DFT results

## scandium zirconium carbide (Sc₂Zr₃C₄) in #12
PBEsol results
magnetic moment per atom: 0.00 μ_B/atom

## Li-Cu-Ag compound Li₃CuAg₄ in #139
r2SCAN results
magnetic moment per atom: 0.00 μ_B/atom

## calcium rhodium silicide (CaRhSi₃) in #107
r2SCAN results
magnetic moment per atom: 0.00 μ_B/atom

## Sr-Mg-Al compound SrMg₅Al₂ in #71
r2SCAN results
magnetic moment per atom: 0.00 μ_B/atom

## strontium gallium oxide (Sr₃Ga₂O₆) in #166
HSE06 results
magnetic moment per atom: 0.00 μ_B/atom

## MoFe31Pd32 in I4/mmm
r2SCAN results
magnetic moment per atom: 1.67 μ_B/atom

## rhombohedral Sb₂Se₃
rev-vdW-DF2 results
magnetic moment per atom: 0.00 μ_B/atom

## barium niobium oxide (Ba₅Nb₄O₁₅) in #164
r2SCAN results
magnetic moment per atom: 0.00 μ_B/atom

## chromium fluoride (Cr₂F₅) in #15
r2SCAN+rVV10 results
magnetic moment per atom: 0.00 μ_B/atom

## strontium nickel iridium oxide (Sr₁₆Ni₁₅IrO₄₈) in #8
r2SCANh results
remark: the magnetic order is undecided
magnetic moment per atom: 0.01 μ_B/atom

## Er3InSe2 in Immm
r2SCAN results
remark: 4f moments left out
magnetic moment per atom: 0.00 μ_B/atom

## Cd2Ti3O8 in C2/m
r2SCAN results
magnetic moment per atom: 0.00 μ_B/atom

## Mg₂CdTeSe₂ in #9
r2SCAN+rVV10 results
magnetic moment per atom: 0.00 μ_B/atom

## yttrium silicide (Y₅Si₄) in #62
r2SCAN results
remark: the magnetic order is undecided
magnetic moment per atom: 0.26 μ_B/atom

## cobalt silicide (Co₈Si) in #139
r2SCAN results
magnetic moment per atom: 1.54 μ_B/atom

## Th(NO₃)₂(OH)₂·2H₂O in #15
HSE06 results
magnetic moment per atom: 0.00 μ_B/atom

## Mn-Pd compound Mn₁₁Pd₂₁ in #123
r2SCAN results
magnetic moment per atom: 0.66 μ_B/atom

## strontium vanadium oxide (Sr₂V₃O₉) in #9
r2SCAN+rVV10 results
magnetic moment per atom: 0.00 μ_B/atom

## magnesium chloride (MgCl₆) in #12
r2SCAN+rVV10 results
magnetic moment per atom: 0.00 μ_B/atom

## strontium iron nitride (Sr₃FeN₃) in #176
r2SCAN results
magnetic moment per atom: 0.00 μ_B/atom

## Mg₂ReIr₄B₂As in #127
r2SCAN results
magnetic moment per atom: 0.00 μ_B/atom

## LaSc2O4 in Cmcm
r2SCAN+rVV10 results
magnetic moment per atom: 0.00 μ_B/atom

## lanthanum indium molybdenum oxide (La₁₅InMo₈O₄₈) in #8
HSE06 results
magnetic moment per atom: 0.00 μ_B/atom

## Rb2TiTe3O12 in R-3m
r2SCAN results
magnetic moment per atom: 0.00 μ_B/atom

## Tl-Bi compound Tl₇Bi in #139
r2SCAN+rVV10 results
magnetic moment per atom: 0.00 μ_B/atom

## Zr₈Ge₇WO₃₂ in #82
HSE06 results
remark: the magnetic order is undecided
magnetic moment per atom: 0.04 μ_B/atom

## bismuth scandium indium oxide (Bi₁₆Sc₁₅InO₄₈) in #146
r2SCANh results
magnetic moment per atom: 0.00 μ_B/atom

## Y₃Sb₂Se in #71
r2SCAN+rVV10 results
magnetic moment per atom: 0.00 μ_B/atom

## Ba₁₆Zr₁₂Ti₃SiO₄₈ in #107
r2SCANh results
magnetic moment per atom: 0.00 μ_B/atom

## BaSrBiInO₆ in #216
B3LYP results
magnetic moment per atom: 0.00 μ_B/atom

## calcium lanthanum nitride (CaLa₄N₄) in #87
r2SCAN results
remark: the magnetic order is undecided
magnetic moment per atom: 0.11 μ_B/atom

## YMg5Pd6 in P2/m
r2SCAN results
magnetic moment per atom: 0.00 μ_B/atom